Calculations on the (100) surface of Ti4Nb4Zn [I4/mmm] (4.7 Å film) with DFT (r2SCAN) yield a density of states within about 0.2 eV of the Fermi level of 1.247 states/eV per atom.